LDA predicts that KCuNbN2 (space group P-4m2) (+1.6% biaxial strain in the (100) plane) has a density of states within about 0.2 eV of the Fermi level of 0.509 states/eV per atom. HSE06@PBE predicts that demicheleite-(Br) (BiSBr) (space group Pnma) has a calculated band gap of 2.63 eV. Experiment gives it a band gap of 1.88 eV (SbSI type). PBE gives NbMo₂ReS₈ (niobium molybdenum rhenium sulfide) (space group P3m1) a net magnetic moment of 0.02 μB/atom. AM05 gives Pb₂LaNbO₆ (lead lanthanum niobium oxide) (space group C2/m) (remark: doubtful) a hole mass (harmonic mean over directions) of 0.831 m_e.